Simulation summary

[DFT (PBEsol)] tetragonal Ca2CuFeO3S [No. 129], (100) face, t_film = 9.4 Å: electronic DOS in a window of about ±0.2 eV centered on the Fermi energy = 0.274 states/eV per atom, spin polarization near E_F = -66.18 %, maximum spin magnetic moment on a single atom = 3.522 Bohr magnetons
[DFT (r2SCAN)] Ca-Pd-Bi compound Ca6PdBi2, (10-10)-cut slab, thickness ≈ 7 Å, indices referred to the ordered cell: electronic DOS in a window of about ±0.2 eV centered on the Fermi energy = 0.500 states/eV per atom
[rev-vdW-DF2] monoclinic Pd6AuSb2 (palladium gold antimonide) [No. 12], (010) face, t_film = 6.2 Å: electronic DOS in a window of about ±0.2 eV centered on the Fermi energy = 0.599 states/eV per atom
[HISS] Ag4Zn5Al [P4/mmm], (110) surface, 3.9 Å film (remark: doubtful): electronic DOS in a window of about ±0.2 eV centered on the Fermi energy = 0.255 states/eV per atom